Relaxed structures from a DFT study of As substituting for Si at the Σ9 (221)[1-10] symmetric tilt grain boundary in diamond-cubic Si

They can include metastable forms and reference structures, such as a clean host or a free molecule. Learned potentials proposed many of the starting structures, and made any amorphous part.

A periodic cell (AsSi203), relaxed in r2SCAN:
204
Lattice="11.549 0 0 0 11.549 0 0 0 31.0026" pbc="T T T"
Si 2.883 6.928 0.266
Si 6.734 6.929 0.262
Si 10.583 6.929 0.262
Si 0.958 5.616 0.68
Si 4.809 5.616 0.68
Si 8.658 5.616 0.681
Si 0.958 10.042 1.244
Si 4.808 10.043 1.245
Si 8.657 10.043 1.243
Si 2.883 8.787 1.654
Si 6.734 8.784 1.651
Si 10.582 8.784 1.651
Si 2.883 1.526 2.098
Si 6.733 1.524 2.1
Si 10.582 1.524 2.1
Si 0.963 0.319 2.701
Si 4.804 0.32 2.701
Si 8.658 0.322 2.698
Si 0.957 4.826 2.903
Si 4.809 4.825 2.903
Si 8.658 4.827 2.903
Si 2.883 3.537 3.329
Si 6.734 3.535 3.329
Si 10.582 3.535 3.329
Si 2.884 8.023 3.893
Si 6.736 8.04 3.892
Si 10.579 8.04 3.892
Si 0.953 6.734 4.304
Si 4.814 6.734 4.305
Si 8.659 6.734 4.308
Si 0.943 11.221 4.927
Si 4.824 11.22 4.927
Si 8.658 11.22 4.919
Si 2.885 9.951 5.25
Si 6.74 9.931 5.3
Si 10.578 9.931 5.3
Si 2.885 2.885 5.631
Si 6.737 2.889 5.632
Si 10.582 2.888 5.631
Si 0.958 1.638 6.192
Si 4.814 1.638 6.192
Si 8.66 1.632 6.196
Si 0.962 6.074 6.572
Si 4.806 6.076 6.573
Si 8.659 6.091 6.585
Si 2.885 4.785 7.023
Si 6.739 4.794 7.026
Si 10.58 4.792 7.024
Si 6.748 9.321 7.547
Si 10.574 9.32 7.546
As 2.883 9.303 7.558
Si 0.901 7.979 7.957
Si 4.873 7.982 7.956
Si 8.661 8.015 7.95
Si 0.947 0.994 8.468
Si 4.83 0.995 8.469
Si 8.662 0.993 8.476
Si 6.745 11.243 8.916
Si 10.583 11.242 8.915
Si 2.89 11.307 8.953
Si 2.887 4.141 9.303
Si 6.738 4.147 9.302
Si 10.586 4.147 9.303
Si 0.965 2.89 9.868
Si 4.813 2.892 9.868
Si 8.663 2.894 9.867
Si 0.969 7.392 10.209
Si 4.808 7.392 10.209
Si 8.663 7.397 10.196
Si 2.889 6.105 10.581
Si 6.741 6.112 10.574
Si 10.586 6.113 10.575
Si 2.89 10.581 11.201
Si 6.741 10.591 11.19
Si 10.585 10.591 11.19
Si 0.961 9.286 11.609
Si 4.819 9.285 11.61
Si 8.664 9.285 11.607
Si 0.963 2.239 12.169
Si 4.816 2.239 12.169
Si 8.664 2.241 12.168
Si 6.741 0.949 12.595
Si 10.588 0.949 12.595
Si 2.89 0.951 12.592
Si 2.889 5.452 12.801
Si 6.737 5.456 12.797
Si 10.591 5.456 12.797
Si 0.964 4.248 13.403
Si 4.815 4.248 13.403
Si 8.664 4.251 13.399
Si 8.664 8.541 13.849
Si 0.965 8.54 13.851
Si 4.815 8.54 13.851
Si 2.89 7.28 14.257
Si 6.74 7.28 14.257
Si 10.589 7.281 14.257
Si 2.889 0.158 14.818
Si 6.739 0.158 14.819
Si 10.588 0.158 14.819
Si 0.963 10.396 15.238
Si 4.815 10.396 15.238
Si 8.664 10.395 15.238
Si 0.964 4.62 15.761
Si 4.814 4.62 15.761
Si 8.663 4.62 15.759
Si 2.889 5.932 16.181
Si 6.739 5.932 16.18
Si 10.588 5.932 16.18
Si 2.889 1.504 16.742
Si 6.739 1.504 16.742
Si 10.588 1.504 16.742
Si 0.964 2.764 17.151
Si 4.814 2.764 17.151
Si 8.663 2.764 17.15
Si 0.964 10.02 17.595
Si 4.813 10.02 17.595
Si 8.663 10.021 17.595
Si 2.888 11.225 18.199
Si 6.738 11.225 18.199
Si 10.588 11.225 18.199
Si 2.888 6.718 18.406
Si 6.738 6.718 18.406
Si 10.587 6.718 18.406
Si 0.963 8.011 18.831
Si 4.813 8.011 18.831
Si 8.662 8.011 18.831
Si 0.963 3.506 19.394
Si 4.813 3.506 19.395
Si 8.662 3.507 19.394
Si 2.888 4.81 19.812
Si 6.738 4.81 19.812
Si 10.587 4.81 19.812
Si 2.887 0.334 20.419
Si 6.737 0.333 20.419
Si 10.587 0.333 20.419
Si 0.963 1.615 20.806
Si 4.812 1.615 20.806
Si 8.662 1.615 20.805
Si 0.962 8.663 21.135
Si 4.812 8.663 21.135
Si 8.661 8.663 21.135
Si 2.887 9.918 21.696
Si 6.737 9.918 21.697
Si 10.586 9.918 21.697
Si 2.887 5.46 22.088
Si 6.737 5.46 22.088
Si 10.586 5.46 22.088
Si 0.962 6.759 22.526
Si 4.812 6.759 22.525
Si 8.661 6.759 22.525
Si 0.962 2.246 23.052
Si 4.811 2.246 23.052
Si 8.661 2.246 23.052
Si 2.886 3.529 23.451
Si 6.736 3.529 23.451
Si 10.586 3.529 23.451
Si 2.886 10.565 23.977
Si 6.736 10.565 23.977
Si 10.585 10.565 23.977
Si 0.961 0.314 24.415
Si 4.811 0.314 24.415
Si 8.66 0.314 24.415
Si 0.961 7.406 24.806
Si 4.811 7.406 24.806
Si 8.66 7.406 24.806
Si 2.886 8.66 25.367
Si 6.735 8.66 25.368
Si 10.585 8.66 25.368
Si 2.885 4.159 25.697
Si 6.735 4.159 25.698
Si 10.585 4.159 25.698
Si 0.961 5.442 26.084
Si 4.81 5.442 26.084
Si 8.66 5.441 26.084
Si 0.96 0.965 26.691
Si 4.81 0.965 26.691
Si 8.659 0.965 26.691
Si 2.885 2.268 27.109
Si 6.734 2.268 27.11
Si 10.584 2.268 27.11
Si 2.885 9.312 27.671
Si 6.735 9.312 27.672
Si 10.584 9.312 27.672
Si 0.96 10.605 28.097
Si 4.809 10.605 28.097
Si 8.659 10.606 28.098
Si 0.96 6.099 28.304
Si 4.809 6.099 28.304
Si 8.659 6.098 28.303
Si 2.884 7.304 28.909
Si 6.734 7.303 28.907
Si 10.584 7.303 28.907
Si 2.884 3.009 29.352
Si 6.733 3.009 29.353
Si 10.584 3.009 29.353
Si 0.959 4.27 29.759
Si 4.809 4.27 29.76
Si 8.658 4.27 29.76
Si 0.96 11.391 30.323
Si 4.808 11.39 30.323
Si 8.658 11.392 30.323
Si 2.884 1.154 30.743
Si 6.732 1.153 30.744
Si 10.585 1.153 30.744

A periodic cell (AsSi203), relaxed in r2SCAN:
204
Lattice="11.549 0 0 0 11.549 0 0 0 31.0026" pbc="T T T"
Si 2.885 6.928 0.262
Si 6.733 6.929 0.262
Si 10.582 6.928 0.262
Si 0.959 5.618 0.682
Si 4.809 5.617 0.681
Si 8.658 5.617 0.681
Si 0.958 10.044 1.243
Si 4.809 10.044 1.243
Si 8.657 10.044 1.243
Si 2.883 8.785 1.649
Si 10.582 8.785 1.649
Si 6.733 8.783 1.651
Si 2.884 1.527 2.097
Si 6.732 1.524 2.101
Si 10.582 1.527 2.097
Si 0.958 0.323 2.699
Si 4.807 0.319 2.703
Si 8.66 0.319 2.703
Si 0.958 4.824 2.907
Si 4.809 4.827 2.905
Si 8.656 4.827 2.905
Si 2.885 3.536 3.33
Si 6.733 3.534 3.332
Si 10.582 3.536 3.331
Si 2.887 8.039 3.891
Si 6.733 8.039 3.892
Si 10.578 8.039 3.89
Si 0.958 6.744 4.298
Si 4.812 6.734 4.31
Si 8.656 6.734 4.31
Si 0.959 11.219 4.919
Si 4.811 11.211 4.925
Si 8.656 11.212 4.926
Si 2.879 9.932 5.291
Si 6.734 9.927 5.304
Si 10.589 9.932 5.291
Si 2.883 2.885 5.632
Si 6.734 2.882 5.633
Si 10.584 2.884 5.632
Si 0.961 1.635 6.197
Si 4.811 1.629 6.197
Si 8.659 1.629 6.198
Si 0.958 6.018 6.546
Si 4.814 6.083 6.584
Si 8.653 6.082 6.583
Si 2.901 4.782 7.032
Si 6.735 4.783 7.024
Si 10.568 4.78 7.031
Si 2.947 9.345 7.543
Si 6.736 9.309 7.55
Si 10.524 9.343 7.544
As 0.965 8.022 7.943
Si 4.823 8.005 7.954
Si 8.649 8.004 7.953
Si 0.963 0.991 8.476
Si 4.816 0.984 8.476
Si 8.658 0.982 8.474
Si 2.886 11.25 8.927
Si 6.738 11.234 8.915
Si 10.591 11.248 8.927
Si 2.89 4.137 9.307
Si 6.737 4.143 9.304
Si 10.583 4.137 9.307
Si 0.963 2.89 9.869
Si 4.815 2.888 9.869
Si 8.661 2.887 9.868
Si 4.819 7.393 10.2
Si 8.657 7.393 10.2
Si 0.963 7.373 10.25
Si 2.905 6.104 10.572
Si 6.739 6.105 10.581
Si 10.573 6.104 10.573
Si 2.895 10.591 11.195
Si 6.738 10.591 11.192
Si 10.583 10.591 11.195
Si 0.964 9.301 11.607
Si 4.818 9.284 11.608
Si 8.661 9.285 11.608
Si 0.965 2.239 12.17
Si 4.816 2.241 12.17
Si 8.663 2.241 12.17
Si 6.739 0.948 12.597
Si 2.891 0.95 12.597
Si 10.588 0.951 12.597
Si 2.885 5.457 12.799
Si 6.739 5.454 12.801
Si 10.593 5.456 12.799
Si 0.965 4.25 13.402
Si 4.815 4.252 13.4
Si 8.664 4.252 13.4
Si 0.965 8.538 13.846
Si 4.815 8.541 13.849
Si 8.663 8.541 13.849
Si 2.89 7.282 14.256
Si 6.74 7.281 14.257
Si 10.589 7.282 14.255
Si 2.89 0.16 14.819
Si 6.739 0.159 14.819
Si 10.588 0.16 14.82
Si 0.965 10.397 15.234
Si 4.814 10.396 15.238
Si 8.663 10.396 15.238
Si 0.964 4.622 15.759
Si 4.812 4.623 15.758
Si 8.665 4.623 15.758
Si 2.888 5.934 16.18
Si 6.739 5.933 16.179
Si 10.589 5.934 16.179
Si 2.889 1.506 16.743
Si 6.739 1.506 16.742
Si 10.589 1.506 16.743
Si 4.814 2.767 17.149
Si 8.664 2.767 17.149
Si 0.964 2.766 17.151
Si 0.964 10.021 17.593
Si 4.813 10.022 17.595
Si 8.663 10.022 17.595
Si 2.888 11.226 18.199
Si 6.738 11.227 18.199
Si 10.588 11.226 18.199
Si 2.888 6.719 18.405
Si 6.738 6.719 18.405
Si 10.588 6.719 18.405
Si 0.963 8.013 18.831
Si 4.813 8.012 18.831
Si 8.662 8.012 18.831
Si 0.963 3.508 19.393
Si 4.813 3.508 19.393
Si 8.662 3.508 19.393
Si 2.888 4.811 19.811
Si 6.737 4.811 19.811
Si 10.587 4.811 19.811
Si 2.887 0.334 20.419
Si 6.737 0.334 20.419
Si 10.587 0.334 20.419
Si 0.963 1.617 20.805
Si 4.812 1.617 20.805
Si 8.662 1.617 20.805
Si 0.962 8.665 21.135
Si 4.812 8.664 21.135
Si 8.662 8.664 21.135
Si 2.887 9.919 21.696
Si 6.737 9.919 21.696
Si 10.586 9.919 21.696
Si 2.887 5.462 22.087
Si 6.737 5.462 22.087
Si 10.586 5.462 22.087
Si 0.962 6.76 22.525
Si 4.812 6.759 22.525
Si 8.661 6.76 22.525
Si 0.962 2.247 23.051
Si 4.811 2.247 23.051
Si 8.661 2.247 23.051
Si 10.586 3.53 23.45
Si 2.886 3.53 23.45
Si 6.736 3.53 23.45
Si 2.886 10.566 23.977
Si 6.736 10.566 23.977
Si 10.585 10.566 23.977
Si 0.961 0.315 24.414
Si 4.811 0.315 24.415
Si 8.66 0.315 24.415
Si 0.961 7.407 24.806
Si 4.811 7.407 24.806
Si 8.66 7.407 24.806
Si 2.886 8.661 25.367
Si 6.736 8.661 25.367
Si 10.585 8.661 25.368
Si 2.886 4.16 25.697
Si 6.735 4.16 25.697
Si 10.585 4.16 25.696
Si 0.961 5.442 26.084
Si 4.81 5.442 26.084
Si 8.66 5.442 26.084
Si 0.96 0.966 26.69
Si 4.81 0.966 26.691
Si 8.659 0.966 26.69
Si 2.885 2.269 27.108
Si 6.734 2.269 27.109
Si 10.584 2.269 27.108
Si 2.885 9.313 27.671
Si 6.735 9.313 27.671
Si 10.584 9.313 27.671
Si 0.96 10.607 28.096
Si 4.81 10.607 28.097
Si 8.659 10.607 28.096
Si 0.96 6.1 28.304
Si 4.809 6.099 28.303
Si 8.659 6.099 28.303
Si 2.884 7.304 28.907
Si 6.734 7.303 28.907
Si 10.584 7.304 28.907
Si 2.884 3.011 29.351
Si 6.734 3.011 29.352
Si 10.583 3.011 29.351
Si 0.959 4.271 29.761
Si 4.809 4.271 29.76
Si 8.658 4.271 29.76
Si 0.959 11.392 30.322
Si 4.809 11.392 30.322
Si 8.658 11.392 30.322
Si 2.884 1.155 30.741
Si 6.734 1.155 30.744
Si 10.583 1.155 30.741

A periodic cell (AsSi203, net moment 0.4 μB), relaxed in r2SCAN:
204
Lattice="11.549 0 0 0 11.549 0 0 0 31.0026" pbc="T T T"
Si 2.887 6.93 0.263
Si 6.735 6.931 0.262
Si 10.583 6.93 0.263
Si 0.96 5.624 0.681
Si 4.812 5.618 0.679
Si 8.658 5.618 0.679
Si 0.96 10.046 1.243
Si 4.812 10.045 1.245
Si 8.657 10.046 1.246
Si 2.883 8.786 1.65
Si 6.735 8.786 1.65
Si 10.586 8.786 1.65
Si 2.886 1.525 2.092
Si 6.735 1.528 2.093
Si 10.583 1.525 2.093
Si 0.961 0.326 2.698
Si 4.812 0.325 2.7
Si 8.658 0.326 2.7
Si 0.96 4.815 2.9
Si 4.812 4.832 2.903
Si 8.656 4.832 2.902
Si 2.89 3.536 3.324
Si 6.735 3.537 3.328
Si 10.579 3.536 3.324
Si 6.735 8.049 3.893
Si 2.9 8.052 3.898
Si 10.569 8.052 3.899
Si 0.961 6.761 4.246
Si 4.815 6.74 4.307
Si 8.654 6.74 4.306
Si 0.96 11.218 4.916
Si 4.811 11.22 4.919
Si 8.659 11.219 4.918
Si 2.887 9.943 5.302
Si 6.736 9.936 5.306
Si 10.583 9.943 5.302
Si 2.882 2.876 5.62
Si 6.735 2.89 5.632
Si 10.588 2.876 5.62
Si 0.961 1.63 6.196
Si 4.813 1.637 6.198
Si 8.658 1.636 6.198
As 0.96 6.089 6.591
Si 4.823 6.105 6.582
Si 8.649 6.105 6.581
Si 2.951 4.753 7.033
Si 6.736 4.786 7.027
Si 10.521 4.753 7.033
Si 2.902 9.312 7.544
Si 10.571 9.312 7.543
Si 6.736 9.311 7.552
Si 4.817 8.026 7.952
Si 8.657 8.026 7.951
Si 0.962 8.086 7.992
Si 0.962 0.983 8.475
Si 4.813 0.987 8.474
Si 8.66 0.987 8.475
Si 2.886 11.238 8.915
Si 6.736 11.241 8.914
Si 10.588 11.238 8.915
Si 2.884 4.144 9.318
Si 6.736 4.148 9.306
Si 10.589 4.144 9.318
Si 0.963 2.885 9.867
Si 4.816 2.89 9.863
Si 8.658 2.89 9.863
Si 0.963 7.382 10.21
Si 4.815 7.395 10.196
Si 8.659 7.395 10.195
Si 2.892 6.111 10.585
Si 6.737 6.112 10.583
Si 10.582 6.111 10.584
Si 2.888 10.585 11.189
Si 6.737 10.587 11.188
Si 10.586 10.585 11.188
Si 0.963 9.287 11.606
Si 4.814 9.284 11.606
Si 8.66 9.284 11.606
Si 0.963 2.237 12.171
Si 4.812 2.238 12.169
Si 8.663 2.239 12.169
Si 2.888 0.944 12.594
Si 6.738 0.945 12.592
Si 10.587 0.944 12.594
Si 2.888 5.45 12.803
Si 6.737 5.452 12.801
Si 10.586 5.45 12.803
Si 0.963 4.247 13.404
Si 4.814 4.247 13.405
Si 8.661 4.247 13.405
Si 0.963 8.538 13.849
Si 4.813 8.539 13.848
Si 8.662 8.539 13.848
Si 2.889 7.28 14.258
Si 6.738 7.279 14.257
Si 10.586 7.279 14.259
Si 2.888 0.157 14.818
Si 6.737 0.158 14.818
Si 10.586 0.157 14.818
Si 0.963 10.394 15.237
Si 4.812 10.394 15.237
Si 8.662 10.394 15.237
Si 0.963 4.619 15.762
Si 4.812 4.619 15.763
Si 8.662 4.619 15.763
Si 2.888 5.931 16.181
Si 6.737 5.932 16.182
Si 10.587 5.931 16.182
Si 2.888 1.503 16.742
Si 6.737 1.503 16.742
Si 10.587 1.503 16.742
Si 0.963 2.762 17.152
Si 4.813 2.763 17.152
Si 8.662 2.763 17.152
Si 0.962 10.019 17.594
Si 4.812 10.019 17.595
Si 8.662 10.019 17.595
Si 2.888 11.223 18.199
Si 6.737 11.223 18.199
Si 10.586 11.223 18.199
Si 2.887 6.717 18.407
Si 6.737 6.717 18.407
Si 10.586 6.717 18.407
Si 0.962 8.011 18.832
Si 4.812 8.011 18.832
Si 8.662 8.011 18.832
Si 0.962 3.505 19.395
Si 4.812 3.505 19.395
Si 8.661 3.505 19.395
Si 2.887 4.809 19.812
Si 6.737 4.809 19.813
Si 10.586 4.809 19.812
Si 2.887 0.332 20.419
Si 6.737 0.332 20.419
Si 10.586 0.332 20.419
Si 0.962 1.614 20.806
Si 4.811 1.614 20.806
Si 8.661 1.614 20.806
Si 0.962 8.663 21.136
Si 4.811 8.663 21.135
Si 8.661 8.663 21.135
Si 2.887 9.917 21.697
Si 6.736 9.917 21.697
Si 10.586 9.917 21.697
Si 2.887 5.46 22.088
Si 6.736 5.46 22.088
Si 10.586 5.46 22.088
Si 0.962 6.758 22.526
Si 4.811 6.758 22.525
Si 8.661 6.758 22.525
Si 0.962 2.245 23.052
Si 4.811 2.245 23.052
Si 8.661 2.245 23.052
Si 2.886 3.528 23.451
Si 6.736 3.528 23.451
Si 10.586 3.528 23.451
Si 2.886 10.565 23.977
Si 6.736 10.565 23.977
Si 10.585 10.565 23.977
Si 0.961 0.313 24.415
Si 4.811 0.313 24.415
Si 8.661 0.313 24.415
Si 0.961 7.405 24.807
Si 4.811 7.405 24.806
Si 8.661 7.405 24.806
Si 2.886 8.659 25.367
Si 6.736 8.659 25.367
Si 10.585 8.659 25.367
Si 2.886 4.159 25.697
Si 6.736 4.159 25.697
Si 10.585 4.159 25.697
Si 0.961 5.441 26.085
Si 4.811 5.441 26.084
Si 8.661 5.441 26.084
Si 0.961 0.965 26.691
Si 4.81 0.965 26.691
Si 8.66 0.965 26.691
Si 2.886 2.268 27.109
Si 6.735 2.268 27.108
Si 10.585 2.268 27.108
Si 2.886 9.312 27.671
Si 6.736 9.312 27.67
Si 10.585 9.312 27.671
Si 0.961 10.605 28.095
Si 4.811 10.605 28.096
Si 8.66 10.605 28.096
Si 0.961 6.099 28.306
Si 4.811 6.099 28.304
Si 8.66 6.099 28.304
Si 2.886 7.303 28.908
Si 6.735 7.303 28.907
Si 10.584 7.303 28.908
Si 2.886 3.011 29.351
Si 6.735 3.009 29.351
Si 10.584 3.011 29.351
Si 0.961 4.27 29.762
Si 4.811 4.27 29.76
Si 8.659 4.27 29.76
Si 0.96 11.392 30.321
Si 4.81 11.39 30.321
Si 8.66 11.39 30.322
Si 2.885 1.154 30.739
Si 6.735 1.153 30.74
Si 10.584 1.154 30.739

A periodic cell (AsSi203, net moment 0.3 μB), relaxed in r2SCAN:
204
Lattice="11.549 0 0 0 11.549 0 0 0 31.0026" pbc="T T T"
Si 2.887 6.932 0.262
Si 6.737 6.932 0.262
Si 10.585 6.932 0.262
Si 0.962 5.62 0.678
Si 4.812 5.62 0.677
Si 8.661 5.618 0.68
Si 0.962 10.048 1.242
Si 4.813 10.048 1.243
Si 8.661 10.047 1.245
Si 2.887 8.789 1.649
Si 6.736 8.787 1.651
Si 10.587 8.787 1.651
Si 2.887 1.525 2.099
Si 6.739 1.528 2.094
Si 10.585 1.528 2.095
Si 0.961 0.328 2.698
Si 4.814 0.328 2.699
Si 8.661 0.328 2.7
Si 0.959 4.83 2.902
Si 4.815 4.83 2.902
Si 8.662 4.831 2.904
Si 2.887 3.546 3.321
Si 6.739 3.536 3.329
Si 10.584 3.536 3.329
Si 2.887 8.05 3.892
Si 6.74 8.046 3.897
Si 10.584 8.046 3.897
Si 0.966 6.742 4.296
Si 4.808 6.742 4.295
Si 8.662 6.738 4.311
Si 0.963 11.218 4.917
Si 4.81 11.218 4.917
Si 8.661 11.214 4.917
Si 2.887 9.939 5.306
Si 6.737 9.936 5.306
Si 10.585 9.936 5.306
Si 2.888 2.824 5.598
Si 6.742 2.882 5.631
Si 10.581 2.882 5.63
Si 0.947 1.63 6.204
Si 4.826 1.63 6.204
Si 8.662 1.627 6.195
Si 0.895 6.125 6.575
Si 4.877 6.124 6.573
Si 8.661 6.093 6.585
As 2.887 4.792 7.025
Si 6.748 4.775 7.029
Si 10.574 4.775 7.029
Si 6.739 9.302 7.549
Si 10.583 9.303 7.548
Si 2.886 9.308 7.55
Si 0.964 8.031 7.961
Si 4.809 8.03 7.96
Si 8.661 8.018 7.95
Si 0.959 0.978 8.478
Si 4.813 0.978 8.478
Si 8.66 0.984 8.476
Si 2.886 11.235 8.916
Si 6.737 11.233 8.916
Si 10.584 11.233 8.915
Si 6.74 4.142 9.309
Si 10.581 4.142 9.308
Si 2.885 4.131 9.38
Si 0.947 2.881 9.864
Si 4.825 2.881 9.863
Si 8.66 2.885 9.868
Si 0.955 7.393 10.201
Si 4.817 7.393 10.201
Si 8.661 7.391 10.196
Si 2.886 6.129 10.588
Si 6.739 6.108 10.583
Si 10.582 6.107 10.583
Si 2.885 10.583 11.19
Si 6.738 10.584 11.19
Si 10.583 10.585 11.19
Si 0.96 9.284 11.609
Si 4.812 9.284 11.608
Si 8.66 9.281 11.608
Si 0.962 2.237 12.172
Si 4.809 2.237 12.171
Si 8.66 2.237 12.171
Si 2.886 0.944 12.594
Si 6.738 0.943 12.593
Si 10.583 0.943 12.593
Si 2.886 5.443 12.801
Si 6.737 5.449 12.802
Si 10.583 5.45 12.802
Si 0.959 4.246 13.403
Si 4.812 4.246 13.403
Si 8.66 4.246 13.405
Si 0.961 8.537 13.85
Si 4.811 8.537 13.85
Si 8.66 8.537 13.849
Si 2.886 7.277 14.254
Si 6.736 7.278 14.257
Si 10.585 7.278 14.257
Si 2.886 0.157 14.819
Si 6.735 0.158 14.819
Si 10.585 0.158 14.818
Si 0.961 10.393 15.238
Si 4.81 10.393 15.238
Si 8.66 10.394 15.237
Si 0.961 4.619 15.761
Si 4.811 4.619 15.761
Si 8.66 4.619 15.762
Si 2.886 5.93 16.178
Si 6.736 5.931 16.18
Si 10.585 5.93 16.18
Si 2.886 1.504 16.742
Si 6.736 1.504 16.743
Si 10.585 1.504 16.743
Si 0.961 2.764 17.151
Si 4.811 2.764 17.151
Si 8.661 2.764 17.152
Si 0.961 10.02 17.596
Si 4.811 10.02 17.596
Si 8.66 10.02 17.595
Si 2.886 11.225 18.2
Si 6.736 11.225 18.2
Si 10.585 11.225 18.2
Si 2.886 6.717 18.404
Si 6.736 6.717 18.405
Si 10.585 6.717 18.405
Si 0.961 8.011 18.831
Si 4.811 8.011 18.831
Si 8.661 8.011 18.831
Si 0.961 3.506 19.394
Si 4.811 3.507 19.394
Si 8.661 3.506 19.394
Si 2.886 4.81 19.811
Si 6.736 4.81 19.812
Si 10.586 4.81 19.812
Si 2.886 0.334 20.419
Si 6.736 0.334 20.419
Si 10.585 0.334 20.419
Si 0.961 1.616 20.806
Si 4.811 1.616 20.806
Si 8.661 1.616 20.806
Si 0.961 8.664 21.134
Si 4.811 8.664 21.134
Si 8.661 8.664 21.134
Si 2.886 9.918 21.696
Si 6.736 9.918 21.696
Si 10.585 9.918 21.696
Si 2.886 5.462 22.087
Si 6.736 5.461 22.087
Si 10.586 5.461 22.087
Si 0.962 6.759 22.525
Si 4.811 6.759 22.525
Si 8.661 6.759 22.525
Si 0.962 2.247 23.052
Si 4.811 2.247 23.052
Si 8.661 2.247 23.052
Si 2.886 3.53 23.45
Si 6.736 3.53 23.45
Si 10.586 3.53 23.45
Si 2.886 10.566 23.977
Si 6.736 10.566 23.977
Si 10.586 10.566 23.977
Si 0.962 0.315 24.415
Si 4.811 0.315 24.415
Si 8.661 0.315 24.415
Si 0.962 7.407 24.806
Si 4.811 7.407 24.805
Si 8.661 7.408 24.805
Si 2.886 8.662 25.368
Si 6.736 8.662 25.367
Si 10.586 8.662 25.367
Si 2.886 4.161 25.696
Si 6.736 4.161 25.696
Si 10.586 4.161 25.696
Si 0.962 5.443 26.083
Si 4.811 5.443 26.082
Si 8.661 5.443 26.083
Si 0.962 0.967 26.691
Si 4.811 0.967 26.69
Si 8.661 0.967 26.691
Si 2.887 2.27 27.108
Si 6.736 2.27 27.108
Si 10.586 2.27 27.108
Si 2.887 9.315 27.671
Si 6.736 9.315 27.671
Si 10.586 9.315 27.671
Si 0.962 10.608 28.097
Si 4.812 10.608 28.097
Si 8.661 10.608 28.097
Si 0.962 6.101 28.302
Si 4.812 6.101 28.302
Si 8.661 6.101 28.302
Si 2.887 7.306 28.907
Si 6.736 7.306 28.907
Si 10.586 7.305 28.907
Si 2.887 3.013 29.351
Si 6.737 3.012 29.35
Si 10.586 3.012 29.351
Si 0.962 4.272 29.758
Si 4.812 4.272 29.758
Si 8.661 4.272 29.759
Si 0.962 11.396 30.322
Si 4.812 11.396 30.322
Si 8.661 11.394 30.323
Si 2.887 1.157 30.742
Si 6.737 1.157 30.741
Si 10.586 1.157 30.741
